{"compound": "orthorhombic Ta₇PbW₈", "space_group": "#38", "system": "middle pair", "method": "EAM (force field)", "energy change ΔE on forming the pair from isolated defects [eV]": -0.404}
{"compound": "tetragonal NbMo₅Ir₂", "space_group": "#115", "system": "substitutional Ti impurity at the Mo site (site 1 of 2), substitution level 1/20", "method": "DFT-PBEsol", "N(E) within ~0.4 eV of E_F [states/eV per atom]": 1.013}
{"compound": "Au2Cu3In", "space_group": "P-62m", "system": "(10-10) surface, 17.0 Å film", "method": "optPBE-vdW", "remark": "doubtful: it includes the strain energy of another functional's geometry", "γ_surf [J/m^2]": 0.77}
{"compound": "Ga6PAs3Sb2", "space_group": "C2", "method": "DFT-r2SCAN", "calculated widest band gap in the vicinity of the Fermi level [eV]": 0.591, "calculated E_LUMO − E_HOMO [eV]": 0.591}
{"compound": "rhombohedral ordered BaGa₀.₅Al₀.₅", "space_group": "#160", "method": "DFT-r2SCAN", "unit-cell parameter a [angstrom]": 4.499, "c-axis length [angstrom]": 27.83}
{"compound": "hexagonal FrLuS₂", "space_group": "#194", "system": "substitutional Gd impurity at the Lu site, substitution level 1/8", "method": "DFT-r2SCAN", "total spin magnetic moment of the cell [μB]": 7, "maximum local spin moment [μB]": 6.762}
{"compound": "MnCoNi2", "space_group": "I4/mmm", "system": "(100) surface, 5.2 Å film", "method": "N12", "remark": "doubtful: it includes the strain energy of another functional's geometry", "γ_surf [J/m^2]": 2.52}
{"compound": "hexagonal DyCd₂", "space_group": "#191", "method": "DFT-HSE06", "magnetic moment per atom [μB per atom]": 1.51}
{"compound": "CrCo4Ga3", "space_group": "P4/mmm", "system": "neutral Co vacancy (8-fold site), 32-atom cell, from the pure elements", "method": "r2SCAN+rVV10", "remark": "doubtful", "formation enthalpy [eV]": 0.29}
{"compound": "cubic Ta₆InSn", "space_group": "#200", "method": "r2SCAN+rVV10", "remark": "doubtful: it includes the strain energy of another functional's geometry", "mixing enthalpy with respect to Pm3̄n Ta₃Sn and Pm3̄n Ta₃In [meV per atom]": 3.998}
{"compound": "Ti3MoNi2", "space_group": "P4/mmm", "system": "neutral Ti-on-Ni antisite, 24-atom cell, from the pure elements", "method": "BLYP", "remark": "doubtful: it includes the strain energy of another functional's geometry", "formation enthalpy [eV]": 1.49}
{"compound": "hexagonal HfAuAl", "space_group": "#187", "system": "neutral missing Hf atom, 36-atom host supercell", "method": "DFT-PBEsol", "remark": "doubtful", "N(E) within ~0.4 eV of E_F [states/eV per atom]": 0.547}
{"compound": "monoclinic Mo₂As₃", "space_group": "#11", "method": "DFT-r2SCAN", "shortest interatomic distance d_min [angstrom]": 2.503}
{"compound": "monoclinic PdGeSe₃", "space_group": "#12", "system": "substitutional Si impurity at the Ge site, substitution level 1/6", "method": "DFT-HSE06", "calculated widest band gap in the vicinity of the Fermi level [eV]": 1.692, "calculated E_LUMO − E_HOMO [eV]": 1.692}
{"compound": "tetragonal K₃InBr₄(1 0 0) slab", "space_group": "#139", "system": "9.8 Å thick film", "method": "DFT (LDA)", "electron affinity [eV]": 2.28}
{"compound": "Mg7Au", "space_group": "Fm-3m", "system": "Mn substituting for Mg (next to 12 Mg), 1 in 56", "method": "DFT-r2SCAN", "unit-cell parameter a [angstrom]": 8.698, "avg. dopant–NN distance (12 neighbors) [angstrom]": 3.009, "relative change in mean atomic volume [%]": -0.623}